Calculated properties

Task: estimate the r²SCAN+rVV10 result for Ca3PdSn3Bi2 (P-62m, #189).
Answer: magnitude of C_Q(Pd) 23.3 MHz, maximum palladium nuclear quadrupole resonance (NQR) frequency 6.98 MHz, tin electric field gradient (V_zz) -15.7 ×10²¹ V/m², η of the EFG at Sn 0.47, bismuth electric field gradient (V_zz) -68.6 ×10²¹ V/m² and η of the EFG at Bi 0.00